Simulation summary

| Formula | Space group | System | measured | Functional | Result |
|---|---|---|---|---|---|
| Rh2O3(II)-type Fe₂O₃ | Pbcn, #60 | - | Fe2O3 (α): band gap = 2.2 eV (n-type) | r2SCAN+U | calculated electronic band gap 2.13 eV |
| ZnGa2SnN4 | P-42m | temperature: 300 | - | Boltzmann equation in r2SCAN | directionally averaged lattice contribution to the thermal conductivity at 300 K (DFT, r2SCAN) 76.1 W m⁻¹ K⁻¹; minimum principal component of κph(300 K) from the BTE at the r²SCAN level 75.01 W m⁻¹ K⁻¹; lattice thermal conductivity anisotropy ratio κ_max/κ_min at 300 K (BTE, r2SCAN) 1.02; ⟨Γ/ω⟩ (phonon BTE, r2SCAN, 300 K) 0.27 %; fraction of the phonon thermal conductivity carried by interband tunneling at 300 K (r2SCAN BTE) 0.16 % |